Simulation summary

[r2SCAN] MgPt6In [P4/mmm, no. 123]: modulus of elasticity in shear = 77.7 GPa, elastic modulus (E) = 208 GPa, Poisson's ratio = 0.34, crystallographic density Dx = 17.4 g/cm3, bulk modulus (K) = 213 GPa, universal elastic anisotropy (AU) = 0.44
[r2SCAN] ScVRu2 [P4/mmm, no. 123]: modulus of elasticity in shear = 98.7 GPa, elastic modulus (E) = 255 GPa, Poisson's ratio = 0.29, crystallographic density Dx = 8.38 g/cm3, bulk modulus (K) = 202 GPa, universal elastic anisotropy (AU) = 0.26
[r2SCAN] Ti4CuC2 [Cmcm, no. 63]: modulus of elasticity in shear = 107 GPa, elastic modulus (E) = 270 GPa, Poisson's ratio = 0.26, crystallographic density Dx = 5.24 g/cm3, bulk modulus (K) = 184 GPa, universal elastic anisotropy (AU) = 0.20
[r2SCAN] Ca2LaSbO6 [Pc, no. 7]: modulus of elasticity in shear = 65.9 GPa, elastic modulus (E) = 170 GPa, Poisson's ratio = 0.29, crystallographic density Dx = 5.31 g/cm3, bulk modulus (K) = 134 GPa, universal elastic anisotropy (AU) = 0.19
[r2SCAN] Sr2As2O7 [C2/m, no. 12]: modulus of elasticity in shear = 27.3 GPa, elastic modulus (E) = 72.9 GPa, Poisson's ratio = 0.34, crystallographic density Dx = 4.06 g/cm3, bulk modulus (K) = 72.6 GPa, universal elastic anisotropy (AU) = 3.6
[r2SCAN+rVV10] FrICl6 [R-3m, no. 166]: modulus of elasticity in shear = 5.7 GPa, elastic modulus (E) = 15.1 GPa, Poisson's ratio = 0.32, crystallographic density Dx = 3.67 g/cm3, bulk modulus (K) = 13.7 GPa, universal elastic anisotropy (AU) = 2.3
[r2SCAN] VFeIrPt [Pmmm, no. 47]: modulus of elasticity in shear = 137 GPa, elastic modulus (E) = 344 GPa, Poisson's ratio = 0.26, crystallographic density Dx = 14.9 g/cm3, bulk modulus (K) = 238 GPa, universal elastic anisotropy (AU) = 0.59
[r2SCAN+rVV10] Rb2CuTaSe4 [Fddd, no. 70]: modulus of elasticity in shear = 9.5 GPa, elastic modulus (E) = 24.8 GPa, Poisson's ratio = 0.31, crystallographic density Dx = 5.02 g/cm3, bulk modulus (K) = 19.8 GPa, universal elastic anisotropy (AU) = 2.9
[r2SCAN+rVV10] CuNb2Se4S2 [C2/m, no. 12]: modulus of elasticity in shear = 19.8 GPa, elastic modulus (E) = 51.3 GPa, Poisson's ratio = 0.29, crystallographic density Dx = 5.53 g/cm3, bulk modulus (K) = 32.8 GPa, universal elastic anisotropy (AU) = 5.0
[r2SCAN] Ti3AuC2 [P63/mmc]: modulus of elasticity in shear = 93.3 GPa, elastic modulus (E) = 240 GPa, Poisson's ratio = 0.29, crystallographic density Dx = 7.98 g/cm3, bulk modulus (K) = 189 GPa, universal elastic anisotropy (AU) = 0.59
[r2SCAN] Li2(OH)Cl [Pnma, no. 62]: modulus of elasticity in shear = 10.0 GPa, elastic modulus (E) = 26.3 GPa, Poisson's ratio = 0.31, crystallographic density Dx = 1.50 g/cm3, bulk modulus (K) = 23.4 GPa, universal elastic anisotropy (AU) = 1.9
[r2SCAN] BaIr2P2 [I4/mmm, no. 139]: modulus of elasticity in shear = 56.4 GPa, elastic modulus (E) = 144 GPa, Poisson's ratio = 0.28, crystallographic density Dx = 9.70 g/cm3, bulk modulus (K) = 102 GPa, universal elastic anisotropy (AU) = 1.8
[r2SCAN] L21 Cu2ZnAl: modulus of elasticity in shear = 53.6 GPa, elastic modulus (E) = 142 GPa, Poisson's ratio = 0.33, crystallographic density Dx = 7.21 g/cm3, bulk modulus (K) = 137 GPa, universal elastic anisotropy (AU) = 6.6
[r2SCAN+rVV10] V4MoSe10 [R3m, no. 160]: modulus of elasticity in shear = 27.0 GPa, elastic modulus (E) = 67.4 GPa, Poisson's ratio = 0.25, crystallographic density Dx = 5.87 g/cm3, bulk modulus (K) = 34.4 GPa, universal elastic anisotropy (AU) = 3.9
[r2SCAN+U] Ba3CoTa2O9 [P-3m1, no. 164]: modulus of elasticity in shear = 79.5 GPa, elastic modulus (E) = 203 GPa, Poisson's ratio = 0.28, crystallographic density Dx = 7.87 g/cm3, bulk modulus (K) = 152 GPa, universal elastic anisotropy (AU) = 0.26
[r2SCAN] Ti6GaC [R-3]: modulus of elasticity in shear = 61.1 GPa, elastic modulus (E) = 158 GPa, Poisson's ratio = 0.29, crystallographic density Dx = 4.93 g/cm3, bulk modulus (K) = 128 GPa, universal elastic anisotropy (AU) = 0.67